- Ni on the Al site at the (101)[010] symmetric tilt grain boundary in θ-CuAl$_{2}$, substitutional at an Al site 1.9 Å from the GB plane, one solute per 0.92 nm²: DFT-r2SCAN (remark: not checked against measurements; a lower structure of the clean boundary exists) segregation energy from a substitutional site in bulk CuAl2 (negative if bound) -0.35 eV